amorphous In2O3, In atom (bonded to 5 O; 3.30 Å from the defect) at an O vacancy holding two H (charge 0; as two H on metals; the missing O was bonded to 4 In; nearest metals In at 2.1 Å, In at 2.2 Å, In at 2.4 Å, In at 2.9 Å and In at 3.9 Å) | HSE06 on r²SCAN geometries (remark: such values missed their lab check, which had only other elements; a learned potential made the glass) | quadrupole coupling C_Q of ¹¹⁵In: -126 MHz
amorphous In-Ga-Zn-O (In:Ga:Zn = 5:1:3), In atom (bonded to 6 O at 2.10 to 2.40 Å), pristine, quenched model 5 | r2SCAN (remark: such values missed their lab check, which had only other elements; a learned potential made the glass) | quadrupole coupling C_Q of ¹¹⁵In: -86 MHz | field-gradient asymmetry η: 0.71
amorphous In-Ga-Zn oxide (In:Ga:Zn = 3:1:1), In atom (bonded to 4 O; to 5 O without the defect; 3.49 Å from the defect) at an O vacancy holding two H (charge +2; as one H on metal and a hydroxyl; the missing O was bonded to 2 In and 1 Ga; nearest metals Ga at 1.7 Å, In at 2.3 Å, In at 2.9 Å, In at 3.3 Å and Zn at 3.4 Å) | r2SCAN (remark: such values missed their lab check, which had only other elements; a learned potential made the glass; includes a lasting rearrangement of the glass) | quadrupole coupling C_Q of ¹¹⁵In: -272 MHz | field-gradient asymmetry η: 0.58
amorphous In-Ga-O with In:Ga = 1:2, In atom (bonded to 6 O; to 5 O without the defect; 3.44 Å from the defect) at an O vacancy holding one H (charge +1; as H on metal; the missing O was bonded to 3 Ga; nearest metals Ga at 1.9 Å, Ga at 1.9 Å, Ga at 2.6 Å, In at 3.2 Å and Ga at 3.3 Å) | LAK on r²SCAN geometries (remark: such values missed their lab check, which had only other elements; a learned potential made the glass) | quadrupole coupling C_Q of ¹¹⁵In: -148 MHz